{"formula": "ordered Hg0.5Cd0.5S0.5Te0.5", "sg": "R3m", "xc": "r2SCAN meta-GGA", "remark": "without LO-TO splitting", "highest-frequency Γ mode without LO–TO splitting [cm⁻¹]": 255}
{"formula": "gamma-Ba4Ta2O9", "sg": "P63/m", "case": "under uniaxial strain of -1.2% in the [1-100] direction", "xc": "DFT (PBEsol)", "remark": "without LO-TO splitting", "highest-frequency Γ mode without LO–TO splitting [cm⁻¹]": 792}
{"formula": "In5NAs3Sb", "sg": "R3m", "xc": "PET-OMat-S (machine-learned potential)", "remark": "without LO-TO splitting", "highest-frequency Γ mode without LO–TO splitting [cm⁻¹]": 471}
{"formula": "Pb2Cd4SSe5", "sg": "P3m1", "xc": "PET-OMat-S (machine-learned potential)", "remark": "without LO-TO splitting", "highest-frequency Γ mode without LO–TO splitting [cm⁻¹]": 199}
{"formula": "TiV2Mn", "sg": "Fm-3m", "xc": "DFT-LDA", "remark": "without LO-TO splitting", "highest-frequency Γ mode without LO–TO splitting [cm⁻¹]": 291}
{"formula": "MnPtPdCu", "sg": "F-43m", "xc": "HSE06 hybrid DFT", "remark": "not the ground state; without LO-TO splitting", "highest-frequency Γ mode without LO–TO splitting [cm⁻¹]": 220}
{"formula": "Ba2Pt4Sn3Bi", "sg": "P-4m2", "xc": "DFT (PBEsol)", "remark": "without LO-TO splitting", "highest-frequency Γ mode without LO–TO splitting [cm⁻¹]": 168}
{"formula": "C8H5NiS5", "sg": "P21", "xc": "rVV10", "remark": "without LO-TO splitting", "highest-frequency Γ mode without LO–TO splitting [cm⁻¹]": 3169}
{"formula": "Hf2IrSi2", "sg": "P4/mbm", "xc": "DFT (PBEsol)", "remark": "without LO-TO splitting", "highest-frequency Γ mode without LO–TO splitting [cm⁻¹]": 475}
{"formula": "K2LiP", "sg": "Cmcm", "xc": "DFT (PBEsol)", "remark": "without LO-TO splitting", "highest-frequency Γ mode without LO–TO splitting [cm⁻¹]": 523}
{"formula": "Ti2CoSb", "sg": "P21/m", "xc": "DFT (PBEsol)", "remark": "without LO-TO splitting", "highest-frequency Γ mode without LO–TO splitting [cm⁻¹]": 277}
{"formula": "Y3Co2Zn", "sg": "P4/mmm", "xc": "PET-OMat-S (machine-learned potential)", "remark": "without LO-TO splitting", "highest-frequency Γ mode without LO–TO splitting [cm⁻¹]": 182}
{"formula": "Rh5Co7", "sg": "P3m1", "xc": "MACE-MPA-0 (machine-learned potential)", "remark": "without LO-TO splitting", "highest-frequency Γ mode without LO–TO splitting [cm⁻¹]": 257}
{"formula": "TiIr2", "sg": "Pnma", "xc": "DFT (PBEsol)", "remark": "without LO-TO splitting", "highest-frequency Γ mode without LO–TO splitting [cm⁻¹]": 285}
{"formula": "Ge2SeTe", "case": "sheet, -0.75% biaxial strain in its plane", "xc": "DFT (PBEsol)", "remark": "without LO-TO splitting", "highest-frequency Γ mode without LO–TO splitting [cm⁻¹]": 225}
{"formula": "ZrAgF6", "sg": "Fm-3m", "xc": "SevenNet-l3i5 (machine-learned potential)", "remark": "without LO-TO splitting", "highest-frequency Γ mode without LO–TO splitting [cm⁻¹]": 647}
{"formula": "Ba2AuP", "sg": "R3m", "xc": "DFT (PBEsol)", "remark": "without LO-TO splitting", "highest-frequency Γ mode without LO–TO splitting [cm⁻¹]": 202}
{"formula": "SrCu2Ga2", "sg": "P4/nmm", "xc": "MACE-MPA-0 (machine-learned potential)", "remark": "without LO-TO splitting", "highest-frequency Γ mode without LO–TO splitting [cm⁻¹]": 175}
{"formula": "K2NaLaF6", "sg": "I4/m", "xc": "PET-MAD-S 1.6 (machine-learned potential)", "remark": "without LO-TO splitting", "highest-frequency Γ mode without LO–TO splitting [cm⁻¹]": 454}
{"formula": "Cd5MgS5Te", "sg": "P3m1", "xc": "DFT (PBEsol)", "remark": "without LO-TO splitting", "highest-frequency Γ mode without LO–TO splitting [cm⁻¹]": 354}
{"formula": "In5PAs4", "sg": "Imm2", "xc": "optB88-vdW", "remark": "without LO-TO splitting", "highest-frequency Γ mode without LO–TO splitting [cm⁻¹]": 294}
{"formula": "Cr4Zn2CN", "sg": "P-3m1", "xc": "DFT (PBEsol)", "remark": "without LO-TO splitting", "highest-frequency Γ mode without LO–TO splitting [cm⁻¹]": 727}
{"formula": "SrScS2", "sg": "R-3m", "xc": "HSE06 hybrid DFT", "remark": "without LO-TO splitting", "highest-frequency Γ mode without LO–TO splitting [cm⁻¹]": 296}
{"formula": "C8H8Br4", "sg": "P21/c", "case": "under 1.5 GPa", "xc": "r2SCAN+D3(BJ)", "remark": "without LO-TO splitting", "highest-frequency Γ mode without LO–TO splitting [cm⁻¹]": 3132}